DFT-PBEsol predicts that monoclinic Th3B2C3 (#10) (uniaxially strained by +1% along [001]) has a density of states N(E) averaged over approximately EF ± 0.2 eV of 0.372 states/eV per atom, an energy relative to the unstrained structure of 1.625 meV per atom and an axial stress under uniaxial loading (tensile positive) of 3.334 GPa.

DFT (r2SCAN) gives a sheet of MoReS4 a density of states N(E) averaged over approximately EF ± 0.2 eV of 0.552 states/eV per atom.

LAK predicts that rhombohedral NbLiSe3 (#167) (under an applied pressure of 4 GPa) has a density of states N(E) averaged over approximately EF ± 0.2 eV of 0.113 states/eV per atom.

DFT (LDA) gives cubic BiSe (#225) a density of states N(E) averaged over approximately EF ± 0.2 eV of 0.715 states/eV per atom.

revPBE gives CdNaO2 (P4/mmm) a density of states N(E) averaged over approximately EF ± 0.2 eV of 0.983 states/eV per atom and an average vF of 1.947 10⁵ m/s.

DFT-PBE predicts that cubic FeZrPb2O6 (#225) (remark: doubtful) has a density of states N(E) averaged over approximately EF ± 0.2 eV of 0.374 states/eV per atom, a spin polarization near EF of -99.97 % and a maximum spin magnetic moment on a single atom of 1.553 Bohr magnetons.

DFT (LDA) predicts that a two-dimensional structure of WTaS4 (under an in-plane biaxial strain of +1.5%) has a density of states N(E) averaged over approximately EF ± 0.2 eV of 0.388 states/eV per atom, an energy relative to the unstrained structure of 7.402 meV per atom and a mean in-plane stress (σxx + σyy)/2 (negative in compression) of 2.523 N/m.

DFT-PBEsol gives trigonal SbGe2BiSe5 (#156) a density of states N(E) averaged over approximately EF ± 0.2 eV of 0.126 states/eV per atom.

DFT-PBEsol gives tetragonal Pd2BaPAs (#123) (+3% biaxial strain in (001), no Poisson relaxation) (remark: doubtful) a density of states N(E) averaged over approximately EF ± 0.2 eV of 0.333 states/eV per atom.

DFT (r2SCAN) gives trigonal PdTe2 (#164) (under an applied pressure of 3 GPa) a density of states N(E) averaged over approximately EF ± 0.2 eV of 0.459 states/eV per atom, an average vF of 6.996 10⁵ m/s and a melting point of 1074 K. When PdTe2 (CdI2 type, P-3m1) at ambient pressure is measured, the melting point is 740 °C.

DFT-PBEsol gives orthorhombic Al2Ta3Sc3N2 (#38) (uniaxially strained by +2% along [100]) a density of states N(E) averaged over approximately EF ± 0.2 eV of 0.629 states/eV per atom, an energy relative to the unstrained structure of 3.884 meV per atom and an axial stress under uniaxial loading (tensile positive) of 3.856 GPa.

vdW-DF2 predicts that CoCrGe2 (P21) (-1% uniaxial strain along [001]) has a density of states N(E) averaged over approximately EF ± 0.2 eV of 0.708 states/eV per atom, a spin polarization near EF of -9.46 % and a maximum spin magnetic moment on a single atom of 0.970 Bohr magnetons.

DFT-PBE predicts that orthorhombic TiSi (#65) (+1.5% biaxial strain parallel to (001)) has a density of states N(E) averaged over approximately EF ± 0.2 eV of 0.584 states/eV per atom, an energy relative to the unstrained structure of 4.043 meV per atom and a mean biaxial stress (tension positive) of 2.857 GPa.

SCAN predicts that orthorhombic Ta2Ag2P3Cl3 (#38) has a density of states N(E) averaged over approximately EF ± 0.2 eV of 0.464 states/eV per atom.

DFT (LDA) predicts that hexagonal BiInCu3Au (#187) has a density of states N(E) averaged over approximately EF ± 0.2 eV of 0.298 states/eV per atom.

DFT (LDA) gives hexagonal ReMoS2Se2 (#187) (+1% biaxial strain parallel to (0001)) a density of states N(E) averaged over approximately EF ± 0.2 eV of 0.550 states/eV per atom.

DFT-PBEsol predicts that a two-dimensional structure of WTaS3Se (+2% in-plane uniaxial strain perpendicular to the shortest lattice vector) has a density of states N(E) averaged over approximately EF ± 0.2 eV of 0.474 states/eV per atom, an energy relative to the unstrained structure of 4.143 meV per atom and a uniaxial stress (tension positive) of 2.278 N/m.

LAK predicts that orthorhombic Sn2CdBa (#38) has a density of states N(E) averaged over approximately EF ± 0.2 eV of 0.400 states/eV per atom and an average vF of 6.497 10⁵ m/s.

DFT (LDA) gives cubic MnAgK2F6 (#225) a density of states N(E) averaged over approximately EF ± 0.2 eV of 0.186 states/eV per atom, a spin polarization near EF of 100 % and a maximum spin magnetic moment on a single atom of 3.970 Bohr magnetons.

DFT-PBE gives monoclinic NiCoB2 (#11) (uniaxially strained by -2.4% along [001]) (remark: doubtful: the average over energy may be far from the value at the Fermi level itself, and can even change the other way) a density of states N(E) averaged over approximately EF ± 0.2 eV of 0.456 states/eV per atom.

DFT (LDA) predicts that trigonal NiCo2Si6 (#164) (under an applied pressure of 4 GPa) has a density of states N(E) averaged over approximately EF ± 0.2 eV of 0.217 states/eV per atom.

DFT-PBEsol gives monoclinic CoGe (C2/m) a density of states N(E) averaged over approximately EF ± 0.2 eV of 0.580 states/eV per atom.

DFT-PBEsol gives rhombohedral AlGaNSb (#160) a density of states N(E) averaged over approximately EF ± 0.2 eV of 0.338 states/eV per atom.

DFT (LDA) predicts that rhombohedral SnCdLi2Si2 (#160) has a density of states N(E) averaged over approximately EF ± 0.2 eV of 0.172 states/eV per atom.

DFT (r2SCAN) gives bcc Al a density of states N(E) averaged over approximately EF ± 0.2 eV of 0.389 states/eV per atom and an energy relative to fcc of 115.7 meV per atom.

WC gives monoclinic NiPdSi2 (#11) (+1% biaxial strain in (001), no Poisson relaxation) a density of states N(E) averaged over approximately EF ± 0.2 eV of 0.323 states/eV per atom.

PW91 predicts that tetragonal NbRuSr2O6 (#123) (ε = +2% along [110], all other strain components zero) has a density of states N(E) averaged over approximately EF ± 0.2 eV of 0.239 states/eV per atom and a maximum spin magnetic moment on a single atom of 0.913 Bohr magnetons.

DFT (r2SCAN) gives cubic Ti3HfN4 (#221) (at the lattice parameters of HfCr3N4) a density of states N(E) averaged over approximately EF ± 0.2 eV of 0.382 states/eV per atom.

rev-vdW-DF2 gives monoclinic TiNi (#11) a density of states N(E) averaged over approximately EF ± 0.2 eV of 0.670 states/eV per atom and an average vF of 2.199 10⁵ m/s.

SCAN predicts that cubic As (#221) has a density of states N(E) averaged over approximately EF ± 0.2 eV of 0.408 states/eV per atom and an average vF of 16.49 10⁵ m/s.

DFT-PBEsol gives orthorhombic Cu2NbTi (#25) (under an applied pressure of 4 GPa) a density of states N(E) averaged over approximately EF ± 0.2 eV of 0.707 states/eV per atom and an average vF of 3.862 10⁵ m/s.

DFT-PBE predicts that a two-dimensional structure of NbMo2S5Se has a density of states N(E) averaged over approximately EF ± 0.2 eV of 0.360 states/eV per atom.